First-principles data

DFT (PBEsol) run on cubic ordered Hf0.5Zr0.5W2 [F-43m, no. 216] finished: computed band gap = 0.0 eV